monoclinic ZrO2 (space group P21/c), Mg on Zr's site | DFT-HSE06 (remark: the host may rearrange around Mg_Zr(+2); the host may rearrange around Mg_Zr(+1)) | (2+/+) CTL above the VBM: 0.23 eV | (2+/+) CTL below the CBM: 4.98 eV
Ca₆SnO₈ (space group No. 225) | DFT-r2SCAN | enthalpy of formation: -2.98 eV per atom
monoclinic HfO₂ (space group No. 14), complex of Sr substituting for Hf and Sn substituting for Hf | DFT-r2SCAN (remark: the host may rearrange around Sn_Hf–Sr_Hf(0); the host may rearrange around Sr_Hf(0)) | binding energy of the complex ((Sn_Hf-Sr_Hf)⁰ formed from Sn_Hf⁰ + Sr_Hf⁰, isolated defects minus complex): 0.37 eV
V8O15 (space group P-1), (011) surface, ending in O over O, O, 2 O and V | DFT-r2SCAN | Δz of surface O (positive away from the slab center): -0.39 Å